DFT results

With r2SCAN, we obtain for tetragonal Y2PtO5 [P42/m] a net spin moment of 0.00 μ_B/atom. Calculations on orthorhombic Y2RuO7 [Cmcm] with r2SCAN+rVV10 yield a net spin moment of 0.00 μ_B/atom.